Simulation summary

crystal; case; method; remark; result
clean (110) facet of W; "reaction HfCp(NMe2)3 → Hf(C5H5)(NMe2)2* + NMe2* (HfCp(NMe2)3 = (cyclopentadienyl)tris(dimethylamido)hafnium) at a full inhibitor layer of benzotriazole (bound by benzotriazole → C6H5N3*; 2.0 per nm²), 1.48 nm² surface unit cell"; r²SCAN+rVV10; "not checked against measurements; an unconfirmed saddle"; "ETS relative to the separated reactants 1.39 eV; activation barrier from the adsorbed state 2.64 eV; ΔE‡ shift of the TS level by the inhibitor (inhibited − uninhibited, best site on each) 4.35 eV"
amorphous SiO2 surface with an OH density of 4.1 nm⁻²; "reaction O-[C4H12NSi]* + HfCp2Cl2 → O-Hf(C5H5)2Cl* + [C4H12NSi]Cl (HfCp2Cl2 = dichlorobis(cyclopentadienyl)hafnium) at a full inhibitor layer of bis(dimethylamino)dimethylsilane (bound by SiMe2(NMe2)2 + H* → SiC4H12N* + C2H7N; 2.1 per nm²), less one molecule per cell,, 1.45 nm² surface unit cell"; r²SCAN+rVV10; "not checked against measurements; a spectator ligand has slipped on or left its metal; one patch of a glass that a learned potential made; the reference layer relaxed to a lower form; the slab has a lower form"; "ETS relative to the separated reactants 2.20 eV; activation barrier from the adsorbed state 3.06 eV"
bare Ru(0001); "reaction Ti(NMe2)4 → C8H23N4Ti* + H* (by C-H scission; Ti(NMe2)4 = tetrakis(dimethylamido)titanium) at a full inhibitor layer of butanethiol (bound by BuSH → C4H9S* + ½ H2; 5.7 per nm²), less one molecule per cell,, 1.57 nm² cell"; rev-vdW-DF2//r²SCAN+rVV10; "not checked against measurements; an unconfirmed saddle"; "ETS relative to the separated reactants 1.88 eV; activation barrier from the adsorbed state 2.44 eV; ΔE‡ shift of the TS level by the inhibitor (inhibited − uninhibited, best site on each) 4.53 eV"
amorphous Al2O3 with 7.2 OH per nm²; "reaction BuCCH → C6H9* + H* (by C-H scission; BuCCH = 1-hexyne), 1.11 nm² cell"; r²SCAN+rVV10; "this method missed its lab check on barriers; a lower path may exist; one patch of a glass that a learned potential made; the slab has a lower form"; ETS relative to the separated reactants 0.45 eV
β-Si3N4(0001) with 6.0 OH and 6.0 NH per nm²; "reaction O-[C4H12NSi]* + Ru(EtCp)2 → O-Ru(EtCp)* + [C4H12NSi]EtCp (Ru(EtCp)2 = bis(ethylcyclopentadienyl)ruthenium) at a full inhibitor layer of bis(dimethylamino)dimethylsilane (bound by SiMe2(NMe2)2 + H* → SiC4H12N* + C2H7N; 2.0 per nm²), less one molecule per cell,, 1.50 nm² cell"; ωB97M-V//r²SCAN+rVV10; "not checked against measurements; from a constrained structure, not a true saddle; the slab has a lower form"; "ETS relative to the separated reactants 5.12 eV; activation barrier from the adsorbed state 6.38 eV"
hydroxylated m-ZrO2(-111) slab carrying 4.5 bridging OH per nm²; "reaction HfCp(OMe)3 → Hf(C5H5)(OMe)2* + OMe* (with one of the surface's OH pulled off it and onto the Hf; HfCp(OMe)3 = (cyclopentadienyl)trimethoxohafnium), 1.33 nm² surface unit cell"; rev-vdW-DF2//r²SCAN+rVV10; r2SCAN+rVV10 missed its lab check on barriers; ETS relative to the separated reactants -1.82 eV
amorphous HfO2 surface with an OH density of 6.7 nm⁻²; "reaction Hf(NMe2)4 → HfC8H24N4(H)* (in which the surface's O-H bond parts, with what it took from the surface in brackets; Hf(NMe2)4 = tetrakis(dimethylamido)hafnium) at a full inhibitor layer of benzenethiol (bound by PhSH + OH* → C6H5S* + H2O; 4.2 per nm²), 1.19 nm² surface unit cell"; HSE06-D3(BJ)//r²SCAN+rVV10; "not checked against measurements; an unconfirmed saddle; one patch of a glass that a learned potential made; other bonds change too"; "ETS relative to the separated reactants 1.70 eV; activation barrier from the adsorbed state 2.53 eV; ΔE‡ shift of the TS level by the inhibitor (inhibited − uninhibited, best site on each) 4.18 eV"
clean (110) facet of Mo; "reaction [C4H9S]* + SiH3(NiPr2) → NiPr2* + [C4H9S]SiH3 (SiH3(NiPr2) = (diisopropylamino)silane) at a full inhibitor layer of butanethiol (bound by BuSH → C4H9S* + ½ H2; 5.9 per nm²), less one molecule per cell,, 1.54 nm² surface unit cell"; optB88-vdW//r²SCAN+rVV10; "not checked against measurements; from a constrained structure, not a true saddle"; "ETS relative to the separated reactants 3.63 eV; activation barrier from the adsorbed state 4.28 eV"
clean TiN(100); "reaction [C2HN3]H* + RuO4 → [C2HN3]ORuO2(OH)* at a full inhibitor layer of 1,2,4-triazole (bound by triazole → C2H2N3* + ½ H2; 5.6 per nm²), 1.78 nm² surface unit cell"; optB88-vdW//r²SCAN+rVV10; not checked against measurements; "ETS relative to the separated reactants 1.01 eV; activation barrier from the adsorbed state 1.55 eV; final-state energy with products adsorbed, relative to reactants at infinite separation -1.62 eV"
clean (111) facet of Cu; "reaction RuO4 → RuO4* (between the inhibitors) at a full inhibitor layer of benzotriazole (bound by benzotriazole → C6H4N3* + ½ H2; 4.7 per nm²), less one molecule per cell,, 1.48 nm² surface unit cell"; optB88-vdW//r²SCAN+rVV10; "not checked against measurements; the inhibitors move aside, over an unknown barrier; the top may be a constrained point on the way into the layer"; ETS relative to the separated reactants -0.45 eV